| Compound | Space group | Case | Theory | Result |
|---|---|---|---|---|
| orthorhombic K3MoO(SH)S3 | Pmn21, #31 | - | r²SCAN+rVV10 | root-mean-square displacement of potassium atoms along a at 298 K 0.148 angstrom; K rms displacement from equilibrium along b, ⟨u_b²⟩^(1/2), at 298 K 0.155 angstrom; rms vibrational amplitude of potassium in the c direction at 298 K 0.160 angstrom; root-mean-square displacement of molybdenum atoms along a at 298 K 0.117 angstrom; Mo rms displacement from equilibrium along b, ⟨u_b²⟩^(1/2), at 298 K 0.122 angstrom; rms vibrational amplitude of molybdenum in the c direction at 298 K 0.115 angstrom |
| Cu2Nb8O21 | C2/m | electrons | HSE06 + spin-orbit coupling | thermoelectric power (TEP) at room temperature with doping of 1e+18 per cubic centimetre -658 μV K⁻¹; thermoelectric power (TEP) at room temperature with doping of 1e+19 per cubic centimetre -460 μV K⁻¹; thermoelectric power (TEP) at room temperature with doping of 1e+20 per cubic centimetre -263 μV K⁻¹; thermoelectric power (TEP) at room temperature with doping of 1e+21 per cubic centimetre -76 μV K⁻¹ |